Within DFT-PBEsol, La3Mn2Sb3O14 (space group R-3m) is found to have a maximum spin magnetic moment on a single atom of 4.226 μB.

Within DFT-HSE06, Ge substituting for Bi (site 2 of 2) in Sr2Bi2O5 (space group P21/m) (1 in 8) is found to have a lattice parameter a of 7.466 Å, a lattice constant b of 6.150 Å, a cell length c of 7.637 Å, an average nearest-neighbor distance at the 3-coordinate dopant site of 1.772 Å and a relative change in volume per atom of -1.317 %.

Within HISS+SOC, a (101) slab of Ir2AuSi2 (space group I4/mmm) (10.4 Å thin film) is found to have a DOS near EF (about ±0.2 eV) of 0.205 states/eV per atom.

LaBiO4 (space group P21/c) was studied in DD-r2SCANH, where its calculated occupied-unoccupied gap equals 2.680 eV.